First-principles data

[RS-DDH] Zn2HgCdTe4 [No. 115]: calculated widest gap in the density of states around E_F = 1.180 eV, calculated energy of the lowest unoccupied state relative to the highest occupied state = 1.180 eV
[r²SCAN+D3(BJ)] cadmium germanium nitride [No. 122], (1 1 0)-oriented surface, thickness t = 5.2 Å: calculated E_g^dir = 1.407 eV
[DFT-HSE06] LaCaBa [No. 129], (1 0 0)-oriented surface, thickness t = 9.8 Å (remark: doubtful: it includes the strain energy of another functional's geometry): surface energy σ = 0.51 J m-2
[DFT-r2SCAN] aluminum orthovanadate [No. 216], Ti_V, Ti doping level: 25%: lattice constant a = 8.009 angstrom, average of the 4 shortest interatomic distances from the doping site = 1.793 angstrom, lattice volume change on a per-atom basis = 2.259 %
[DFT-r2SCAN] SnNb8 [No. 139], (1 1 0)-oriented surface, thickness t = 13.9 Å: WF = 4.54 eV
[PET-MAD-S 1.6 (machine-learned potential)] Ru3ZnSi2 [P4/mmm]: G_VRH = 110.3 GPa, Young's modulus E in the Hill approximation = 282.0 GPa, elastic tensor component C11 = 380.9 GPa, elastic tensor component C12 = 143.4 GPa, elastic tensor component C13 = 126.8 GPa, elastic tensor component C33 = 351.8 GPa
[DFT-HSE06] BaCu2Te2 [Pnma], (010) surface, 8.8 Å film: calculated energy band gap = 1.95 eV
[DFT-r2SCAN] AlPtW [No. 119], Ge_Al (next to 6 Pt and 6 W), 1/8 substitution: D(E) averaged from about 0.4 eV below to about 0.4 eV above E_F = 0.437 states/eV per atom
[DFT (LDA)] Hg2Rh [No. 123], Va_Rh⁰, in the rhodium-rich limit, using a cell of 24 atoms (remark: doubtful: it includes the strain energy of another functional's geometry): formation energy E_f = 0.84 eV
[PET-MAD-S 1.6 (machine-learned potential)] AlIn8 [No. 139] (remark: without LO-TO splitting): top zone-centre optical mode = 131 cm⁻¹
[MACE-MPA-0 (machine-learned potential)] SnGeSi10 [Pmm2], Pb substituting for Si (site 8 of 10), 1 in 20: substitution energy = 0.98 eV
[rev-vdW-DF2] β-niobium subcarbide: D(E) averaged from about 0.2 eV below to about 0.2 eV above E_F = 0.469 states/eV per atom
[DFT-r2SCAN] Al3Co2Ru [No. 123], (1 1 0)-oriented surface, thickness t = 4.1 Å (remark: doubtful: the cells may be in different spin or electronic states, so their differences needn't come from the stated change): surface energy σ = 2.34 J m-2
[r²SCANh] CdGa2Se2Te2 [P1]: calculated widest gap in the density of states around E_F = 2.194 eV, calculated energy of the lowest unoccupied state relative to the highest occupied state = 2.194 eV
[DFT-PBEsol] NiLa5Te2 [No. 55]: V/N = 29.1 Å³ per atom
[DFT-HSE06] GaIn2N3 [No. 20], C_N (next to 1 Ga and 3 In), 1/12 substitution: calculated widest gap in the density of states around E_F = 0.637 eV, calculated energy of the lowest unoccupied state relative to the highest occupied state = 0.000 eV
[DFT (LDA)] AlInCu2O4 [No. 51], Mg_Cu (site 1 of 2), 1/8 substitution: calculated widest gap in the density of states around E_F = 0.558 eV, calculated energy of the lowest unoccupied state relative to the highest occupied state = 0.000 eV
[DFT-PBEsol] CuNiO2 [C2/m], (100) surface, 12.1 Å film: total magnetic moment per atom = 0.25 Bohr magnetons per atom
[BEEF-vdW] GaTa4Te4Se4 [No. 216], Pb_Ga, 1/4 substitution (remark: doubtful: it includes the strain energy of another functional's geometry): substitution energy = 1.84 eV
[r²SCAN+D3(BJ)] VMoTa2S8 [No. 25], H_i⁰, relative to the pure elements, supercell of 24 atoms: formation energy E_f = 0.00 eV
[optB88-vdW] Ga3Co4Cr [No. 123], Sn_Ga (14-fold site), Sn doping level: 16.7%: D(E) averaged from about 0.4 eV below to about 0.4 eV above E_F = 0.701 states/eV per atom, net spin magnetisation per cell = 7.88 Bohr magnetons, highest spin moment of any atom = 1.631 Bohr magnetons
[HSE12s] NiCu5 [P-3m1], (11-20) surface, 5.0 Å film: D(E) averaged from about 0.2 eV below to about 0.2 eV above E_F = 0.244 states/eV per atom, spin polarization near E_F = -2.90 %, highest spin moment of any atom = 1.029 Bohr magnetons
[DFT-PBEsol] PtTi2 [No. 139], (1 0 0)-oriented surface, thickness t = 11.0 Å: WF = 3.84 eV
[HLE17] Te4O9 [No. 148], Nb_Te (6-fold site), 1/8 substitution: net spin magnetisation per cell = 0.980 Bohr magnetons, highest spin moment of any atom = 0.071 Bohr magnetons
[PBEsol+SOC] AlCe, thin (110)-oriented layer, thickness of about 9 Å, with substitution of the outermost Ce by La: calculated energy band gap = 0.00 eV
[r²SCAN+SOC] Ru3Ta2La [No. 123], (1 1 0)-oriented surface, thickness t = 6.6 Å: WF = 3.80 eV
[DFT-HSE06] WSi4C5 [No. 156], B_Si (site 2 of 4), 1/16 substitution (remark: doubtful: it includes the strain energy of another functional's geometry): substitution energy = 2.02 eV
[AM05] ScTi4Rh5 [P4/mmm], neutral Ti-on-Rh antisite (site 2 of 3), 40-atom cell: D(E) averaged from about 0.4 eV below to about 0.4 eV above E_F = 1.007 states/eV per atom
[DFT-HSE06] CdLi2SiS4 [No. 82]: calculated energy band gap = 4.35 eV; vs expt.: CdLi2SiS4 (orthorhombic, Pmn21): band gap = 3.76 eV
[DFT-r2SCAN] In2AgMnSe4 [No. 121], Sb_Se, 1/16 substitution: D(E) averaged from about 0.4 eV below to about 0.4 eV above E_F = 0.264 states/eV per atom, spin polarization near E_F = -30.31 %, net spin magnetisation per cell = 18.84 Bohr magnetons, highest spin moment of any atom = 4.395 Bohr magnetons
[DFT-r2SCAN] Au2MgCaBa [No. 119], Zn_Mg, 1/5 substitution: substitution energy = 0.12 eV
[DFT-HSE06] Zr4NiZn3 [P4/mmm], (110) surface, 4.6 Å film (remark: doubtful: it includes the strain energy of another functional's geometry): surface energy σ = 1.73 J m-2